DFT results

PBEsol on HSE06 geometries run on 4H-silicon carbide [P63mc], Cu-on-Si substitution (CuSi), 4H polytype, charge +1, spin 1, on the hexagonal site of Si, about C1 symmetry, nucleus: C with 4 Si at 1.88 to 1.89 Å, 2.98 Å from the atom with the most spin finished: carbon-13 contact hyperfine coupling = 4.37 MHz, anisotropic ¹³C HFC A_aniso (A∥ = A_iso + 2A_aniso) = 2.30 MHz, local spin population from Voronoi analysis = 0.042 electrons